DFT results

Crystal	Symmetry	Method	Remark	Enthalpy of mixing ΔH$_{mix}$ from the P4/mmm end members Pd$_{3}$FeAg$_{2}$ and Pd$_{3}$CoAg$_{2}$ [meV/atom]
Pd$_{6}$FeCoAg$_{4}$	#139	DFT-LDA	not the ground state; doubtful: it includes the strain energy of another functional's geometry	-13.92